DFT results

r²SCAN predicts that an O atom (bonded to 2 In and 2 Zn; 2.82 Å from the defect) at an O vacancy (charge 0; the missing O was bonded to 1 In and 3 Zn; nearest metals In at 1.5 Å, Zn at 1.9 Å, Zn at 2.2 Å, Zn at 2.9 Å and Zn at 3.3 Å) in amorphous indium zinc oxide with an atomic In:Zn ratio of 1:1 (remark: such values missed their lab check; a learned potential made the glass) has a NQCC C_Q for ¹⁷O of -1.27 MHz and a quadrupolar asymmetry of 0.89.
HSE06 on r2SCAN geometries predicts that an O atom (bonded to 1 In and 2 Zn; to 2 In and 2 Zn without the defect; 3.93 Å from the defect) at an O vacancy holding one H (charge -1; as H on metal; the missing O was bonded to 4 In; nearest metals In at 2.0 Å, In at 2.2 Å, In at 2.3 Å, In at 2.6 Å and Zn at 3.5 Å) in amorphous indium zinc oxide with an atomic In:Zn ratio of 2:1 (remark: such values missed their lab check; a learned potential made the glass; it may ionize in a larger cell; metals trap two of the electrons, and in HSE06 such forms are almost never as stable as charge +1; the sign means little, as η is near 1) has a NQCC C_Q for ¹⁷O of 3.64 MHz.
HSE06 on r2SCAN geometries predicts that an O atom (bonded to 2 In and 1 Ga; 1.61 Å from the defect) at an O vacancy (charge +2; the missing O was bonded to 3 In; nearest metals In at 1.8 Å, In at 2.1 Å, In at 2.5 Å, In at 3.3 Å and Ga at 3.3 Å) in amorphous indium gallium oxide with an atomic In:Ga ratio of 2:1 (remark: such values missed their lab check; a learned potential made the glass; includes a lasting rearrangement of the glass) has a NQCC C_Q for ¹⁷O of 4.89 MHz.
r²SCAN predicts that an O atom (bonded to 2 In and 2 Ga at 1.82 to 2.29 Å) in amorphous In-Ga oxide (In:Ga = 1:2) (defect-free, quenched sample 6) (remark: such values missed their lab check; a learned potential made the glass) has a NQCC C_Q for ¹⁷O of -2.40 MHz and a quadrupolar asymmetry of 0.68.
r²SCAN predicts that an O atom (bonded to 2 In and 2 Ga at 1.87 to 2.59 Å) in amorphous oxide with a metal composition of In:Ga:Zn = 3:2:1 (quenched structure 6, no defects) (remark: such values missed their lab check; a learned potential made the glass) has a NQCC C_Q for ¹⁷O of 3.39 MHz and a quadrupolar asymmetry of 0.83.
HSE06 on r2SCAN geometries gives an O atom (bonded to 2 Ga and 1 Zn at 1.83 to 1.91 Å) in amorphous Ga-Zn oxide (Ga:Zn = 1:1) (defect-free, quenched sample 7) (remark: such values missed their lab check; a learned potential made the glass) a NQCC C_Q for ¹⁷O of 6.10 MHz.
r²SCAN gives an O atom (bonded to 2 Ga and 1 Zn; 2.66 Å from the defect) at an O vacancy (charge 0; the missing O was bonded to 2 Ga and 1 Zn; nearest metals Zn at 1.3 Å, Ga at 1.6 Å, Ga at 2.8 Å, Ga at 3.2 Å and Ga at 3.5 Å) in amorphous gallium zinc oxide with an atomic Ga:Zn ratio of 2:1 (remark: such values missed their lab check; a learned potential made the glass; includes a lasting rearrangement of the glass) a NQCC C_Q for ¹⁷O of 4.10 MHz and a quadrupolar asymmetry of 0.85.
HSE06 on r2SCAN geometries predicts that an O atom (bonded to 1 In and 2 Ga; 3.45 Å from the defect) at an O vacancy (charge 0; the missing O was bonded to 1 In and 2 Ga; nearest metals Ga at 1.6 Å, Ga at 2.1 Å, In at 2.2 Å, Ga at 3.0 Å and Ga at 3.3 Å) in amorphous indium gallium oxide with an atomic In:Ga ratio of 1:5 (remark: such values missed their lab check; a learned potential made the glass) has a NQCC C_Q for ¹⁷O of 5.75 MHz.
LAK on r2SCAN geometries predicts that an O atom (bonded to 3 Ga; 2.64 Å from the defect) at an O vacancy holding one H (charge +1; as H on metal; the missing O was bonded to 2 Ga and 1 Zn; nearest metals Ga at 1.7 Å, Zn at 2.0 Å, Ga at 2.5 Å, Ga at 2.8 Å and Ga at 3.2 Å) in amorphous Ga-Zn oxide (Ga:Zn = 5:1) (remark: such values missed their lab check; a learned potential made the glass) has a NQCC C_Q for ¹⁷O of 5.83 MHz.
r²SCAN predicts that an O atom (bonded to 3 In; 3.52 Å from the defect) at an O vacancy holding one H (charge +1; as H on metal; the missing O was bonded to 3 In; nearest metals In at 2.0 Å, In at 2.0 Å, In at 2.2 Å, Zn at 3.3 Å and In at 3.6 Å) in amorphous In-Zn oxide (In:Zn = 5:1) (remark: such values missed their lab check; a learned potential made the glass) has a NQCC C_Q for ¹⁷O of 3.40 MHz and a quadrupolar asymmetry of 0.55.
HSE06 on r2SCAN geometries predicts that an O atom (bonded to 2 In, 1 Ga and 1 Zn; to 1 In, 1 Ga and 1 Zn without the defect; 3.72 Å from the defect) at an O vacancy (charge +2; the missing O was bonded to 1 Ga and 2 Zn; nearest metals Zn at 2.0 Å, Ga at 2.4 Å, Zn at 2.7 Å, Zn at 2.8 Å and Ga at 3.3 Å) in amorphous oxide with a metal composition of In:Ga:Zn = 2:1:3 (remark: such values missed their lab check; a learned potential made the glass; includes a lasting rearrangement of the glass) has a NQCC C_Q for ¹⁷O of 4.11 MHz.
HSE06 on r2SCAN geometries gives an O atom (bonded to 1 In and 3 Zn; 2.99 Å from the defect) at interstitial H (charge -1; as H on metal; nearest metals Zn at 1.6 Å, In at 1.8 Å, Zn at 2.3 Å, Zn at 3.3 Å and In at 3.4 Å) in amorphous indium zinc oxide with an atomic In:Zn ratio of 1:2 (remark: such values missed their lab check; a learned potential made the glass; usually not the lowest form at this charge) a NQCC C_Q for ¹⁷O of 3.05 MHz.